DFT results

With DFT (r2SCAN), we obtain for Mg₃O₈Ta₂ (Cmce, No. 64) a b-axis hole effective mass of 4.8 m0, an effective hole mass parallel to a of 6.5 m0 and a mh* (∥ c) of 8.0 m0.

With DFT (r2SCAN), we obtain for BO₃Rb₃ (P2₁/c, No. 14) a hole effective mass at 13° from the normal to the bc plane of 16 m0 and a b-axis hole effective mass of 26 m0.

With r²SCAN+rVV10, we obtain for C10H22N4S2 (P21/c) a b-axis hole effective mass of 4.1 m0.

With r²SCAN+rVV10, we obtain for ZnC₆H₂O₄N₂·2H₂O (P-1, No. 2) a m* of holes at 3° from the c-axis of 0.95 m0, a hole effective mass at 13° from the b axis of 5.2 m0 and a hole effective mass along a* of 9.5 m0.

With r²SCAN+rVV10, we obtain for Br₃InZn (P1, No. 1) a hole effective mass at 12° from the normal to the bc plane of 1.3 m0, a mh* at 21° from [01−1] of 3.6 m0 and a mh* at 12° from [011] of 6.7 m0.

With r²SCAN+rVV10, we obtain for MgSe (Pmmn, No. 59) an effective hole mass parallel to a of 0.58 m0, a mh* (∥ c) of 3.7 m0 and a b-axis hole effective mass of 16 m0.

Calculations on Na₅NbP₄Sr (Cc, No. 9) with DFT (r2SCAN) yield a hole effective mass at 3° from the c* axis of 3.3 m0, a b-axis hole effective mass of 6.2 m0 and a hole band mass in a direction inclined at 3° to [100] of 12 m0.

Calculations on Cs₂I₆LiV (C2/m, No. 12) with r²SCAN+U+rVV10 yield a hole band mass in a direction inclined at 3° to [100] of 0.85 m0, a b-axis hole effective mass of 0.87 m0 and a hole effective mass at 3° from the c* axis of 1.6 m0.

With r²SCAN+rVV10, we obtain for K2BaO2 (P-3m1) a mh (∥ ab) of 4.7 m0 and a mh* (∥ c) of 9.7 m0.

With DFT (r2SCAN), we obtain for FrO₆Te₂ (R-3m, No. 166) a mh (∥ ab) of 3.0 m0 and a mh* (∥ c) of 0.25 m0.

Calculations on Ge₃Os₂ (Pbcn, No. 60) with DFT (r2SCAN) yield a b-axis hole effective mass of 0.31 m0, an effective hole mass parallel to a of 0.56 m0 and a mh* (∥ c) of 1.0 m0.

With DFT (r2SCAN), we obtain for BiGaO₄Sr (Cmcm, No. 63) a mh* (∥ c) of 0.28 m0, a b-axis hole effective mass of 2.2 m0 and an effective hole mass parallel to a of 6.7 m0.

Calculations on Np₂RbS₈Sb (Cm, No. 8) with r²SCAN+rVV10 yield a hole band mass in a direction inclined at 3° to [100] of 0.38 m0, a b-axis hole effective mass of 3.4 m0 and a hole effective mass at 3° from the c* axis of 4.4 m0.

With DFT (r2SCAN), we obtain for F₆NaPbRb₂ (I4/m, No. 87) a mh (∥ ab) of 5.3 m0 and a mh* (∥ c) of 31 m0.

Calculations on AgF₈IrLi₂ (Cmmm, No. 65) with DFT (r2SCAN) yield a b-axis hole effective mass of 8.7 m0 and an effective hole mass parallel to a of 9.9 m0.

Calculations on Ag₂BeSe₄Sn (I-42m, No. 121) with r²SCAN+rVV10 yield a mh (∥ ab) of 0.66 m0 and a mh* (∥ c) of 0.68 m0.

Calculations on Cl₃In (R-3, No. 148) with r²SCAN+rVV10 yield a mh (∥ ab) of 6.1 m0 and a mh* (∥ c) of 6.4 m0.

With r²SCAN+U+rVV10, we obtain for NiO₅Se₂ (C2/c, No. 15) a hole effective mass at 10° from the normal to the bc plane of 3.0 m0, a b-axis hole effective mass of 5.3 m0 and a m* of holes at 10° from the c-axis of 7.2 m0.

Calculations on LiMnO₄V (Cmcm, No. 63) with r²SCAN+U yield a b-axis hole effective mass of 4.6 m0, an effective hole mass parallel to a of 8.3 m0 and a mh* (∥ c) of 11 m0.

Calculations on Ca₂Cu₃O₅ (Cmmm, No. 65) with DFT (r2SCAN) yield an effective hole mass parallel to a of 0.33 m0 and a b-axis hole effective mass of 1.1 m0.

Calculations on O₈Ta₂U (C2/m, No. 12) with DFT (r2SCAN) yield a hole effective mass at 9° from the normal to the bc plane of 2.6 m0, a b-axis hole effective mass of 5.4 m0 and a m* of holes at 9° from the c-axis of 6.4 m0.

With DFT (r2SCAN), we obtain for O₁₂P₄PbRb₂ (I-4, No. 82) a mh (∥ ab) of 2.0 m0 and a mh* (∥ c) of 1.5 m0.

With DFT (r2SCAN), we obtain for BrF₆K₃Se (P4/mbm, No. 127) a mh (∥ ab) of 29 m0 and a mh* (∥ c) of 6.5 m0.

With DFT (r2SCAN), we obtain for Ca₃Ga₂Ge₄O₁₄ (C2, No. 5) a m* of holes at 24° from the c-axis of 6.6 m0, a mh* at 6° from [101] of 9.5 m0 and a b-axis hole effective mass of 16 m0.

With r²SCAN+rVV10, we obtain for Li₃ScTe₆Y₂ (C2/m, No. 12) an effective hole mass parallel to a of 0.50 m0, a b-axis hole effective mass of 0.51 m0 and an effective mass of holes along c* of 0.71 m0.

Calculations on K2EuBr4 (Pbam) with r²SCAN+rVV10 yield a mh* (∥ c) of 36 m0.

With r²SCAN+U, we obtain for CeInSn2Br8 (P2/m) a b-axis hole effective mass of 0.53 m0, a mh* at 3° from [101] of 0.81 m0 and a mh* at 6° from [10−1] of 3.3 m0.

With r²SCAN+U, we obtain for MgFe2O4 (Cmcm) a mh* (∥ c) of 2.4 m0, a b-axis hole effective mass of 2.9 m0 and an effective hole mass parallel to a of 4.8 m0.

Calculations on AmCl₈Cs₂ (C2/m, No. 12) with r²SCAN+rVV10 yield a hole effective mass at 19° from the normal to the bc plane of 0.88 m0.

With DFT (r2SCAN), we obtain for Ca₂LuO₆Sb (R-3, No. 148) a mh (∥ ab) of 2.0 m0 and a mh* (∥ c) of 2.0 m0.

With DFT (r2SCAN), we obtain for Na₆OTe₂ (P-3m1, No. 164) a mh (∥ ab) of 1.5 m0 and a mh* (∥ c) of 1.7 m0.

Calculations on GeInKO₄ (P2₁/m, No. 11) with DFT (r2SCAN) yield a b-axis hole effective mass of 0.81 m0 and a hole band mass in a direction inclined at 2° to [100] of 18 m0.